Within harmonic transition-state theory on r2SCAN+rVV10//rev-vdW-DF2, the elementary step NH3* → NH2* + H* on O-covered Mo(110) with 8.0 preadsorbed O atoms per nm² (supercell area of 1.12 nm²) (remark: the same calculation in rev-vdW-DF2 missed its lab check on clean surfaces' barriers; any barrier to entering the layer is left out) is found to have a log10 of the reactive uptake coefficient at 300 °C, excluding site blocking by the layer of -0.7.

the reaction Ru(EtCp)2* → Ru(cyclo[C(CHCH3)CHCHCHCH])(EtCp)* + H* on Ru(0001) precovered with 5.0 H per nm² (supercell area of 1.59 nm²) was studied in harmonic transition-state theory on optB88-vdW//rev-vdW-DF2 (remark: the same calculation in rev-vdW-DF2 missed its lab check on clean surfaces' barriers; the search may have missed a lower arrangement of the layer; any barrier to entering the layer is left out; may be too fast, as any rise to the separated fragments isn't counted), where its log10 of the reactive uptake coefficient at 300 °C, excluding site blocking by the layer equals 0.0.